Crystal & Symmetry & experiment & Method & Result \\
\hline
Sc4In2O9 & P-3c1 & - & DFT (r2SCAN) & density 5.08 g cm⁻³; energy above the lowest-energy combination of other phases 45 meV/atom; E_coh per atom 6.24 eV/atom \\
MnFeCo2 & P4/mmm & - & DFT (r2SCAN) & density 8.22 g cm⁻³; energy above the lowest-energy combination of other phases 19 meV/atom; Fermi-level density of states 0.47 per eV per atom \\
Ti5Si3 & P63/mcm & density = 4.32 g/cm³ (hexagonal, theoretical density) & DFT-PBEsol & density 4.47 g cm⁻³; energy above the lowest-energy combination of other phases -38 meV/atom; Fermi-level density of states 0.53 per eV per atom \\
Li2CaO2 & P-3m1 & - & DFT (r2SCAN) & density 2.74 g cm⁻³; energy above the lowest-energy combination of other phases 26 meV/atom; E_coh per atom 4.63 eV/atom \\
Rb2Pb2Se3 & C2/c & - & r2SCAN+rVV10 & density 5.71 g cm⁻³; energy above the lowest-energy combination of other phases -9 meV/atom; E_coh per atom 3.23 eV/atom \\
Ba2NbF8 & Pnma & - & DFT (r2SCAN) & density 5.39 g cm⁻³; energy above the lowest-energy combination of other phases -20 meV/atom; E_coh per atom 5.45 eV/atom \\
TiNi3Al2 & P-3m1 & - & DFT (r2SCAN) & density 6.28 g cm⁻³; energy above the lowest-energy combination of other phases 11 meV/atom; E_coh per atom 4.94 eV/atom; Fermi-level density of states 0.55 per eV per atom \\
Ca3Pt3Ga & Cmcm & - & revTPSS & density 8.49 g cm⁻³; Fermi-level density of states 0.40 per eV per atom \\
Y3C & Immm & - & vdW-DF3-opt2 & density 4.67 g cm⁻³; energy above the lowest-energy combination of other phases 57 meV/atom; Fermi-level density of states 1.38 per eV per atom \\
ThCu4Al8 & I4/mmm & - & DFT (r2SCAN) & density 5.81 g cm⁻³; energy above the lowest-energy combination of other phases 14 meV/atom; E_coh per atom 4.17 eV/atom; Fermi-level density of states 0.36 per eV per atom \\
Be7TlSn8As16 & I-4 & - & DFT (r2SCAN) & density 5.41 g cm⁻³; energy above the lowest-energy combination of other phases 42 meV/atom; E_coh per atom 3.33 eV/atom; Fermi-level density of states 0.20 per eV per atom \\
cubic VFeSb & - & - & DFT (r2SCAN) & density 7.56 g cm⁻³; energy above the lowest-energy combination of other phases 65 meV/atom; E_coh per atom 4.07 eV/atom; Fermi-level density of states 0.22 per eV per atom \\
TbBi3Se6 & P21/m & - & r2SCAN+rVV10 & density 7.39 g cm⁻³; energy above the lowest-energy combination of other phases 21 meV/atom \\
Ta3Ge & I-4 & density = 14.83 g/cm³ (Fe3P type, X-ray density, X-ray powder diffraction) & DFT (LDA) & density 15.37 g cm⁻³; energy above the lowest-energy combination of other phases 21 meV/atom; Fermi-level density of states 0.63 per eV per atom \\
AcHf2N3 & P-3m1 & - & DFT (r2SCAN) & density 12.37 g cm⁻³; energy above the lowest-energy combination of other phases 28 meV/atom; E_coh per atom 6.79 eV/atom; Fermi-level density of states 0.21 per eV per atom \\
ordered Rb1.5K0.5O & C2/m & - & DFT (r2SCAN) & density 3.68 g cm⁻³; energy above the lowest-energy combination of other phases 5 meV/atom; E_coh per atom 2.54 eV/atom \\